First-principles data

Formula & Space group & Case & Method & Strain energy [meV/atom] & Average in-plane normal stress (+ tensile, − compressive) [GPa] \\
\hline
AgCuGeS2Te & Cm, #8 & +1.5% biaxial strain in the (010) plane & PBEsol & 3.481 & 1.672 \\
NbTaSnO6 & Cm, #8 & +0.5% biaxial strain in the (001) plane & SevenNet-l3i5 (machine-learned potential) & 0.426 & 0.915 \\
GaAl5P5As & Cm & -1% biaxial strain in the (001) plane & SCAN+rVV10 & 2.319 & -1.943 \\
Sn2Pb3SeTe4 & R-3m, #166 & +1.6% biaxial strain in the (11-20) plane, other dimensions held & PET-OMat-S (machine-learned potential) & 4.745 & 1.360 \\